Computed values

formula	case	functional	remark	isotropic ²⁹Si hyperfine coupling a [MHz]	axial ²⁹Si hyperfine coupling b (A∥ = a + 2b) [MHz]
diamond cubic Si	Al-vacancy complex, charge -1, spin 1, about D3d symmetry, nucleus: Si with 4 Si at 2.36 to 2.39 Å, 4.0 Å from the atom with the most spin, mean of 6 alike	r2SCAN on HSE06 geometries	the ground state is unsure; the isotropic part lacks core polarization	-4.22	-0.91